Formula  Space group  Functional  Remark  Result
MoO8PaY2  Cmmm  hybrid DFT (HSE06)  -  calculated least direct gap 2.27 eV
K3Mg2NpS6  C2/m  hybrid DFT (HSE06)  -  calculated least direct gap 2.06 eV
AsF6Rb  R-3  hybrid DFT (HSE06)  -  calculated least direct gap 8.25 eV; calculated band gap with spin-orbit coupling 8.25 eV
AuFrNpSe3  Cmcm  hybrid DFT (HSE06)  -  calculated least direct gap 1.61 eV
Gd2S5Sn  Pbam  hybrid DFT (HSE06)  -  calculated least direct gap 0.92 eV; calculated band gap with spin-orbit coupling 0.86 eV
C20H30Cl2MnN8O4  P-1  hybrid DFT (HSE06)  -  calculated least direct gap 2.36 eV
LiSnVCl6  P-31c  hybrid DFT (HSE06)  -  calculated least direct gap 2.14 eV; calculated band gap with spin-orbit coupling 2.14 eV
CaCuSe3Tm  Cmcm  hybrid DFT (HSE06)  4f levels left out  calculated least direct gap 2.15 eV
Cl7Rb3Th  Cm  r2SCAN+rVV10  -  calculated least direct gap 4.47 eV; calculated band gap with spin-orbit coupling 4.34 eV
FLaTe  P-6m2  hybrid DFT (HSE06)  -  calculated least direct gap 1.39 eV; calculated band gap with spin-orbit coupling 1.09 eV; calculated least direct gap with spin-orbit coupling 1.09 eV
InMg2O6Sb  R3  hybrid DFT (HSE06)  -  calculated least direct gap 4.18 eV; calculated band gap with spin-orbit coupling 4.07 eV; calculated least direct gap with spin-orbit coupling 4.17 eV
Cs2F6V  Immm  hybrid DFT (HSE06)  -  calculated least direct gap 3.36 eV
FeN3Sr3  Cmcm  hybrid DFT (HSE06)  -  calculated least direct gap 1.36 eV
LiBBr4  P-42c  r2SCAN+rVV10  -  calculated least direct gap 5.24 eV
AlLi3O5Si  Pna2_1  hybrid DFT (HSE06)  -  calculated least direct gap 6.98 eV; calculated band gap with spin-orbit coupling 6.79 eV
C15H18N2O4  P-1  hybrid DFT (HSE06)  -  calculated least direct gap 2.67 eV; calculated band gap with spin-orbit coupling 2.65 eV